Crystal & Symmetry & System & Theory & Remark & Result \\
\hline
interstitial O in a Pt(111)/m-HfO2(010)/Pt(111) stack & - & distance to the outermost electrode plane 1.9 Å, interface 2, sheet density 9.4×10¹³ cm⁻² & HSE06 & one site in one model; run without spin & number of Bader electrons that the electrode gains from the defect -0.90; Bader charge of the O atom -1.15 e \\
aqueous reaction H2O + H16GeSi9 (SMILES [SiH2]1[SiH]2[SiH2][SiH]3[SiH2][SiH]1[SiH2][SiH]([SiH2]2)[GeH2]3) → H18GeOSi9 (SMILES O[SiH]1[SiH2][SiH]2[SiH2][SiH]([GeH3])[SiH2][SiH]([SiH2]1)[SiH2]2) & - & solutes in molecular (undissociated) form, 1 M in pure water, implicit solvation only & PBE0-D3(BJ)/SMD//B3LYP-D4 & checked against only a few measurements & Gibbs energy of reaction at 25 °C 3.9 kJ/mol \\
amorphous SiO2 with 4.1×10¹⁴ OH/cm² & - & dichlorobis(cyclopentadienyl)hafnium adsorbed on a full inhibitor layer of acetic acid (bound by AcOH + OH* → C2H3O2* + H2O; 3.4 per nm²), lateral cell area: 1.45 nm² & r²SCAN+rVV10 & not checked against measurements; one patch of a glass that a learned potential made; the slab has a lower form & molecular adsorption energy (negative if bound) -0.94 eV \\
cyclo[CH(SiCl)CHCHCHCH] adsorbed on Ni/Si-terminated NiSi(010) (axes b < a < c) & - & - & optB88-vdW//rev-vdW-DF2 & the same calculation in rev-vdW-DF2 missed its lab check & formation energy (against HCl(g), SiH4(g), CH4(g) and H2(g)) 2.71 eV \\
gaseous CI2 & - & name: diiodomethylene & B2GP-PLYP-D3(BJ)//ωB97X-D3(BJ) & - & vertical ionization energy 8.59 eV; adiabatic ionization energy 8.00 eV \\
amorphous HfO2 with 6.7×10¹⁴ OH/cm² & - & reaction O-H* + Ru(EtCp)2 → O-Ru(EtCp)* + EtCpH (Ru(EtCp)2 = bis(ethylcyclopentadienyl)ruthenium) at a full inhibitor layer of ethanol (bound by EtOH + OH* → C2H5O* + H2O; 5.9 per nm²), less one molecule per cell,, lateral cell area: 1.19 nm² & r²SCAN+rVV10 & an unconfirmed saddle; one patch of a glass that a learned potential made & Bader charge of the reacting O atom at the transition state -1.32 e; Bader charge of the reacting H atom at the transition state 0.11 e; Bader charge of the reacting Ru atom at the transition state 0.77 e; Bader charge of the reacting C atom at the transition state -0.02 e \\
the aqueous cleavage of the Ga-Sb bond of GaCl2(H2O)-SbH2 (a cluster model of GaSb) by HF & - & 3 further explicit waters, etchant at 1 mol/L, a path on which the metal first binds the new group & ωB97M-V/C-PCM//B3LYP-D4 & this method missed its lab check; includes the metal's uptake of water; the metal may hold too few waters & Gibbs energy of the product complex relative to the separated reactants (25 °C) -1.4 kJ/mol \\
Cl at the Rh(111)/Ti(0001) coincidence interface & - & substituting on the most compressed Rh site, one solute atom per 1.00 nm², matched at 16:13 surface cells, rotated by 13.9°, Ti strained by 1.6% and 1.6% & r²SCAN & not checked against measurements; an idealized interface, with no sites tried inside the Ti; a lower, rearranged form isn't counted & segregation energy from a substitutional site in bulk Rh (negative if bound) -0.57 eV \\
gas-phase ion-pair formation e⁻ + TeMe(NCO) → TeMe⁺ + NCO⁻ + e⁻ & - & - & CCSD(T)//ωB97X-D3(BJ) & not checked against measurements & thermochemical threshold energy at 0 K 7.34 eV \\
tetragonal tantalum phosphide (TaP) & I41md & self-supporting film (orientation (112), thickness 1.09 nm), 10-atomic-layer slab, asymmetrically terminated, topmost layer Ta, 300 K, J ∥ [11-1] & r²SCAN & not checked against measurements; magnetic here, unlike the bulk, perhaps spuriously; functionals differ widely on its moments & ballistic conductance per width 3.19 G₀/nm; ballistic conductance per cross-sectional area 0.227 ×10¹⁵ S/m²; ratio to the bulk's ballistic conductance per area 7.40; ratio to the bulk's conductivity (at the same constant relaxation time) 3.76; share of the ballistic conductance in the majority spin channel 44 % \\
silicon nitride (Si3N4) & - & Si primary knock-on atom (PKA), β-Si3N4 type, single 35.7 eV recoil event from a site 4-fold coordinated by N, 182-atom simulation cell at 0 K, initial velocity tilted ≈3° from [10-10] and 51° from head-on with a bonded atom, Si lying 2.8 Å along the initial line of flight and 1.1 Å off it & r²SCAN molecular dynamics & - & number of vacant N sites left 0.00; number of vacant Si sites left 1; number of atoms left out of place (interstitial, shifted or on another element's site) 1; number of atoms that took a like atom's site 0.00; final distance of the struck atom from its site 2.9 Å \\
bare Cu(100) following oxygen adsorption, 3.9 × 10¹⁴ cm⁻² O added & - & lateral cell area of 1.01 nm² & r²SCAN+rVV10 & this method missed its lab check on level shifts & work function 5.10 eV; change in work function from the unmodified surface 0.51 eV \\
gaseous GaF(OCH3)2 & - & - & ωB97M-V//r²SCAN+rVV10 & only r2SCAN+rVV10 has a lab check's verdict & dimerisation energy (per dimer, negative if bound) -2.31 eV \\
H-Si(111) surface with each top Si atom singly terminated & - & etch step (*Si)GeHCl2 + HCl(g) → *SiH + GeHCl3(g) (HCl breaking the last Ge-Si back bond), periodic slab with a lateral area of 1.15 nm² & r²SCAN+rVV10 & - & change in the cell's outward dipole (at the transition state, from the surface before the step) -0.25 e Å; Hirshfeld charge of the reacting Si atom (at the transition state) 0.05 e; Hirshfeld charge of the reacting Ge atom (at the transition state) 0.34 e; Hirshfeld charge of the reacting Cl atom (at the transition state) -0.22 e; Hirshfeld charge of the reacting H atom (at the transition state) -0.03 e; change in the cell's outward dipole (after the step, with any gaseous product gone, from the surface before the step) 0.31 e Å \\
V_O defect in amorphous InGaZnO4 & - & - & HSE06 + transition-state theory with r²SCAN prefactors & a learned potential made the glass; not checked against measurements & standard deviation over samples of the activation energy of the defect's diffusivity (charge +2, 100 to 400 °C) 0.16 eV \\
isolated neutral K–Ag atom pair & - & interaction energy as a fraction of the bare internuclear repulsion, lowest state identified & scalar-relativistic r²SCAN & not checked against measurements & screening function (1.2 Å apart) 0.00504; screening function (1.3 Å apart) 0.00362; screening function (1.4 Å apart) 0.00258; screening function (1.5 Å apart) 0.00182; screening function (1.6 Å apart) 0.00126; screening function (1.8 Å apart) 0.000572 \\
the gas-phase reaction SiBr4 → SiBr3 + Br & - & - & a collision-limit estimate on CCSD(T)//PBE0-D3(BJ) & not checked against measurements & log10 of an upper bound on the high-pressure rate constant in s⁻¹ (200 °C) -22.7; log10 of an upper bound on the high-pressure rate constant in s⁻¹ (300 °C) -15.6; log10 of an upper bound on the high-pressure rate constant in s⁻¹ (400 °C) -10.7 \\
amorphous Al2O3 on amorphous SiO2 & - & Si atom (bonded to 3 O at 1.62 to 1.64 Å; 1.5 Å from the defect's centre; 5.5 Å into the amorphous SiO2 from the interface) at an O vacancy (charge 0; 5.9 Å into the amorphous SiO2 from the interface) in a stack & PBEsol ΔSCF on HSE06 geometries & atoms' shifts narrowly missed their lab check; one small model of the interface; the frozen core made Si's shifts 12% too large in test molecules & core-level Si 2p binding-energy shift (relative to the same atom without the defect) -0.78 eV; initial-state part of the Si 2p shift (relative to the same atom without the defect) -0.04 eV; final-state (screening) part of the Si 2p shift (relative to the same atom without the defect) -0.74 eV \\
the gas-phase dissociation Mo(C4H6)(CO)4 → Mo(C4H6)(CO)3 + CO & - & ligand: butadiene & r²SCAN-D4//ωB97X-D3(BJ) & not checked against measurements & bond dissociation energy at 0 K 1.43 eV \\
an isolated pair of neutral Al and Sr atoms & - & lowest electronic state found, spin-unrestricted & scalar-relativistic r²SCAN & - & net number of unpaired spins (0.2 Å apart) 1; net number of unpaired spins (0.25 Å apart) 1; net number of unpaired spins (0.3 Å apart) 3; net number of unpaired spins (0.35 Å apart) 3; net number of unpaired spins (0.4 Å apart) 1; net number of unpaired spins (0.45 Å apart) 1 \\
isolated neutral Kr–Sn atom pair & - & lowest electronic state found, classical scattering, repulsive part of the potential, vs. center-of-mass energy & scalar-relativistic r²SCAN & not checked against measurements & momentum-transfer cross section (at 100 eV) 5.24 Å²; momentum-transfer cross section (at 300 eV) 3.21 Å²; momentum-transfer cross section (at 1000 eV) 1.79 Å²; momentum-transfer cross section (at 3000 eV) 0.931 Å² \\
ScSi & Cmcm & (021) surface, outer planes as cut: Sc/Sc/Si/Si at depths of 0.0/0.2/1.3/1.8 Å, axes: 4.0 × 9.9 × 3.7 Å & optB88-vdW//rev-vdW-DF2 & not checked against measurements & work function 3.43 eV \\
Co substituting for Sc at the Σ5 (210)[001] symmetric tilt grain boundary in L12 Al3Sc & - & 0.89 solute atoms per nm² & PBEsol + Landauer transport & the same calculation in r2SCAN missed its lab check on pure metals' clean boundaries; may not be converged & specific resistance added to the clean boundary's 0.48 fΩ m²; specific resistance 1.96 fΩ m²; mean electron reflection probability 53.1 %; Landauer conductance per area 0.2715 ×10¹⁵ S/m² \\
one added water molecule (whole or as two hydroxyls) in amorphous In-Ga oxide (In:Ga = 1:5) & - & charge 0, as two hydroxyls, with O bonded to Ga at 1.85 Å, Ga at 2.17 Å, and O bonded to Ga at 1.87 Å, Ga at 1.94 Å & r²SCAN & a learned potential made the glass & highest harmonic wavenumber of the defect's atoms, with the host held 3359 cm-1; mean Bader charge of that O -1.31 e \\
isolated neutral I–Hg atom pair & - & interaction energy as a fraction of the bare internuclear repulsion, lowest state identified & scalar-relativistic r²SCAN & not checked against measurements & screening function (1.5 Å apart) 0.00103; screening function (1.6 Å apart) 0.000726; screening function (1.8 Å apart) 0.000342; screening function (2 Å apart) 0.000141; screening function (2.2 Å apart) 3.79e-05; screening function (2.4 Å apart) -1.11e-05 \\
gaseous SnS & - & name: tin monosulfide & ωB97M-V//ωB97X-D3(BJ) & not checked against measurements & vertical ionization energy 9.36 eV; adiabatic ionization energy 9.08 eV; vertical electron affinity 0.83 eV; adiabatic electron affinity 0.96 eV; anion vertical detachment energy 1.03 eV \\
the gas-phase ion-pair formation e⁻ + AlMe3(OMe2) → AlMe2(OMe2)⁺ + CH3⁻ + e⁻ & - & - & ωB97M-V//ωB97X-D3(BJ) & not checked against measurements & thermochemical threshold energy at 0 K 8.27 eV \\
elementary step Ni(CH2CHCH2)2* → Ni(CH2CHCH2)(CH2CHCH)* + H* on the Ni-terminated (100) surface of δ-Ni2Si (axes b < a < c) & - & - & optB88-vdW//rev-vdW-DF2 & this method puts whole depositions too far uphill & reaction energy (each species adsorbed separately) 0.16 eV \\
wurtzite AlN & P63mc & interstitial C, charge 0, spin 1, about Cs symmetry, nucleus: C with 1 N at 1.31 Å and 3 Al at 1.91 to 2.27 Å, part of the defect and with the most spin & HSE06 & the ground state is unsure & isotropic ¹³C hyperfine coupling a 10.0 MHz; axial ¹³C hyperfine coupling b (A∥ = a + 2b) -20.4 MHz; net spin on the atom (in its Voronoi cell) 0.802 electrons; net s spin on the atom (in its PAW sphere) 0.017 electrons; net p spin on the atom (in its PAW sphere) 0.418 electrons \\
rutile germanium dioxide & P42/mnm & diffusion of interstitial N, path: the lowest for long-range travel, charge +1 & r²SCAN & not checked against measurements & lowest principal value of the saddle's elastic dipole less the ground state's orientation average (positive if it expands the crystal) -16.0 eV; middle principal value of the saddle's elastic dipole less the ground state's orientation average (positive if it expands the crystal) -5.7 eV; highest principal value of the saddle's elastic dipole less the ground state's orientation average (positive if it expands the crystal) 16.8 eV \\
gaseous EtSH & - & name: ethanethiol & CCSD(T)//ωB97X-D3(BJ) & - & vertical ionization energy 9.32 eV; adiabatic ionization energy 9.24 eV \\
solid C6H16Cl2GeN2 (SMILES CN(C)CC[N+](C)(C)[Ge-]([Cl])[Cl]) & - & molecular crystal, space group P21/c, 4 formula units per primitive cell & rev-vdW-DF2 & - & density 1.599 g/cm³; lattice constant along the unique axis 15.211 Å \\